DFT results

Formula; Space group; Theory; Bulk modulus B [GPa]
Ag2CdSiTe3Se; Cm; r2SCAN+rVV10; 47